First-principles data

formula, space group, theory, result
hexagonal Zr6TcSb2, "P-62m, hexagonal", GGA-PBEsol, "square-wire resistivity ρ (w = 8 nm, T = 300 K) 76.8 μΩ cm"
hexagonal KZn4SnAs2, "P-6m2, hexagonal", GGA-PBEsol, "square-wire resistivity ρ (w = 8 nm, T = 300 K) 52.9 μΩ cm"
ε-NbN, P63/mmc, GGA-PBEsol, "square-wire resistivity ρ (w = 8 nm, T = 300 K) 50.0 μΩ cm"
trigonal PdPtSn2, "P-3m1, trigonal", GGA-PBEsol, "square-wire resistivity ρ (w = 8 nm, T = 300 K) 15.8 μΩ cm"
SrNiN, P4/mmm, GGA-PBEsol, "square-wire resistivity ρ (w = 8 nm, T = 300 K) 3.3 μΩ cm; density × phonon-limited electrical resistivity at room temperature 19.4 μΩ cm g/cm³"
cubic rhenium trioxide, "Pm-3m, cubic", GGA-PBEsol, "square-wire resistivity ρ (w = 8 nm, T = 300 K) 11.7 μΩ cm"
tetragonal Ra2IrH4, "I4/mmm, tetragonal", GGA-PBEsol, "square-wire resistivity ρ (w = 8 nm, T = 300 K) 35.4 μΩ cm"
Zr2RuPd, Fm-3m, GGA-PBEsol, "square-wire resistivity ρ (w = 8 nm, T = 300 K) 39.9 μΩ cm"